Crystal; Symmetry; Method; Remark; Excess enthalpy over a mechanical mixture of I4/mmm Y2AgO2 and I4/mmm Lu2AgO2 [meV/atom]
YLuAgO2; I4mm; rVV10; doubtful: it includes the strain energy of another functional's geometry; 1.880